DFT results

| formula | symmetry | case | theory | remark | result |
|---|---|---|---|---|---|
| Al7BN8 | Cm | Ru on Al's site, an ordered alloy, on the 4b site with 4 N neighbours at a mean 1.90 Å | DD-RSH-CAM | - | maximum stable charge state, q_max 3 e |
| InAl7N8 | Cm | Pb on Al's site, an ordered alloy, on the 2a site with 4 N neighbours at a mean 1.91 Å | HSE06 | this method missed its lab check | maximum stable charge state, q_max 1 e; minimum stable charge q_min -1 e |
| orthorhombic GeAsSe | Pnna, No. 52 | gold in an interstitial position (Au_i) | HSE06 | a lower state may be missing; a further charge may be stable; this method missed its lab check | maximum stable charge state, q_max 1 e |
| Mg3CdTe4 | P-43m | P on Cd's site, an ordered alloy | HSE06 | a charge may not be stable | maximum stable charge state, q_max 2 e; minimum stable charge q_min -3 e |
| cristobalite-like GeSe2 | I-42d, No. 122 | gold substitutional on germanium (Au_Ge) | HSE06 | a further charge may be stable | maximum stable charge state, q_max 2 e |
| zinc-blende InSb | F-43m | Br on Sb's site | DD-RSH-CAM | this method missed its lab check | maximum stable charge state, q_max 2 e; minimum stable charge q_min 0.00 e |
| rhombohedral LaAlO3 | - | boron substitutional on lanthanum (B_La) | r2SCAN with HSE06 band edges | a lower state may be missing | maximum stable charge state, q_max 1 e |
| cubic MgZn7Se8 | F-43m, No. 216 | tantalum substitutional on magnesium (Ta_Mg), ordered phase of the alloy | DD-RSH-CAM | - | maximum stable charge state, q_max 3 e; minimum stable charge q_min 0.00 e |
| rhombohedral Bi2Se3 | - | chlorine in an interstitial position (Cl_i) | DD-RSH-CAM | a lower state may be missing; this method missed its lab check | maximum stable charge state, q_max 1 e |
| AlAs | - | molybdenum substitutional on aluminum (Mo_Al) | HSE06 | - | maximum stable charge state, q_max 1 e |
| α-quartz GeO2 | - | bromine substitutional on oxygen (Br_O) | HSE06 | a further charge may be stable; the carriers may be the host's own; a charge may not be stable; this method missed its lab check | maximum stable charge state, q_max 3 e |
| orthorhombic MgZnO2 | Pmc2_1, No. 26 | rhodium substitutional on magnesium (Rh_Mg), ordered phase of the alloy | DD-RSH-CAM | a further charge may be stable | maximum stable charge state, q_max 3 e; minimum stable charge q_min -1 e |